With r2SCAN, we obtain for tetragonal HgRbCl3 (space group P4/mbm, No. 127) a magnetic moment per atom of 0.00 Bohr magnetons per atom.
With r2SCAN+rVV10, we obtain for tetragonal Cd2GeSe4 (space group I-4, No. 82) a magnetic moment per atom of 0.00 Bohr magnetons per atom.
Calculations on hexagonal CrRbBr3 (space group P63/mmc, No. 194) with PBE yield a magnetic moment per atom of 0.00 Bohr magnetons per atom.
Calculations on otavite (CdCO3) with PBE yield a magnetic moment per atom of 0.00 Bohr magnetons per atom.
Calculations on Mg2Si (space group I4/mmm) with PBE yield a magnetic moment per atom of 0.00 Bohr magnetons per atom.
Calculations on triclinic Re3SbTe3 (space group P-1, No. 2) with r2SCAN+rVV10 yield a magnetic moment per atom of 0.00 Bohr magnetons per atom.
With r2SCAN, we obtain for rhombohedral BaMnB2O6 (space group R-3, No. 148) a magnetic moment per atom of 0.00 Bohr magnetons per atom.
Calculations on PbLu2O4 (space group Cmcm) with HSE06 yield a magnetic moment per atom of 0.00 Bohr magnetons per atom.
With r2SCAN+rVV10, we obtain for orthorhombic AuHgTeI (space group I212121, No. 24) a magnetic moment per atom of 0.00 Bohr magnetons per atom.
With r2SCAN, we obtain for TaV2C2 (space group Cmcm) a magnetic moment per atom of 0.00 Bohr magnetons per atom.
Calculations on triclinic RuIF5 (space group P-1, No. 2) with r2SCAN+rVV10 yield a magnetic moment per atom of 0.00 Bohr magnetons per atom.
Calculations on cubic double perovskite TaCrSr2O6 with r2SCAN yield a magnetic moment per atom of 0.00 Bohr magnetons per atom.
With rev-vdW-DF2, we obtain for tetragonal Dy2O2IBr (space group P4mm, No. 99) (remark: 4f moments left out) a magnetic moment per atom of 0.00 Bohr magnetons per atom.
Calculations on tetragonal HfCsO2F (space group P4/mmm, No. 123) with r2SCAN+rVV10 yield a magnetic moment per atom of 0.00 Bohr magnetons per atom.
Calculations on rhombohedral MgNaSb (space group R-3m, No. 166) with optB86b-vdW yield a magnetic moment per atom of 0.00 Bohr magnetons per atom.
Calculations on SiIBr2 (space group C2/m) with r2SCAN+D4 yield a magnetic moment per atom of 0.00 Bohr magnetons per atom.
Calculations on CuGaSi2N4 (space group I-4) with r2SCANh yield a magnetic moment per atom of 0.00 Bohr magnetons per atom.
With HSE06, we obtain for monoclinic MgBa3KSb3 (space group Pm, No. 6) a magnetic moment per atom of 0.00 Bohr magnetons per atom.
Calculations on orthorhombic Pt5Zr2Sc2U (space group Cmcm, No. 63) with r2SCAN yield a magnetic moment per atom of 0.00 Bohr magnetons per atom.
With r2SCAN, we obtain for La4Mg3MnNi16 (space group P-43m) a magnetic moment per atom of 0.33 Bohr magnetons per atom.
Calculations on rhombohedral Pb2O3 (space group R-3c, No. 167) with r2SCAN yield a magnetic moment per atom of 0.00 Bohr magnetons per atom.
With r2SCAN, we obtain for tetragonal CrK2I4 (space group I4/mmm, No. 139) a magnetic moment per atom of 0.00 Bohr magnetons per atom.
With r2SCAN+rVV10, we obtain for tetragonal USbN (space group I4/mmm, No. 139) a magnetic moment per atom of 0.00 Bohr magnetons per atom.
Calculations on trigonal Mo2AlCsO8 (space group P-3m1, No. 164) with r2SCAN+U yield a magnetic moment per atom of 0.00 Bohr magnetons per atom.
Calculations on tetragonal GaTiGe (space group I41/amd, No. 141) with r2SCAN yield a magnetic moment per atom of 0.00 Bohr magnetons per atom.
With r2SCAN+rVV10, we obtain for monoclinic CoBa2As2 (space group C2/m, No. 12) a magnetic moment per atom of 0.00 Bohr magnetons per atom.
With r2SCAN, we obtain for tetragonal Li2IBr (space group I-42d, No. 122) a magnetic moment per atom of 0.00 Bohr magnetons per atom.
Calculations on monoclinic IrSb2 (space group P21/c, No. 14) with r2SCAN+rVV10 yield a magnetic moment per atom of 0.00 Bohr magnetons per atom.
With HSE06, we obtain for tetragonal PbLi2SiS4 (space group I-42m, No. 121) a magnetic moment per atom of 0.00 Bohr magnetons per atom.
Calculations on orthorhombic AuMgSr (space group Pnma, No. 62) with PBE yield a magnetic moment per atom of 0.00 Bohr magnetons per atom.
With r2SCAN, we obtain for rhombohedral ZnCl2 (space group R-3m, No. 166) a magnetic moment per atom of 0.00 Bohr magnetons per atom.
With r2SCAN+rVV10, we obtain for orthorhombic CdTl2Se2 (space group Ibam, No. 72) a magnetic moment per atom of 0.00 Bohr magnetons per atom.